When tetragonal Ti3NbZn2 (P4/mmm, #123) is calculated with DFT-r2SCAN, the mean Ti Bader volume is 12.5 Å3, the mean Nb Bader volume is 21.7 Å3 and the mean Zn Bader volume is 19.2 Å3.
We ran DFT-r2SCAN on orthorhombic MnCuSb2 (Amm2, #38) and found that its interband contribution to ε_2 at 0.5 eV is 62, its interband contribution to ε_2 at 0.75 eV is 49, its interband contribution to ε_2 at 1 eV is 34, its interband contribution to ε_2 at 1.25 eV is 26, its interband contribution to ε_2 at 1.5 eV is 25 and its interband contribution to ε_2 at 2 eV is 20.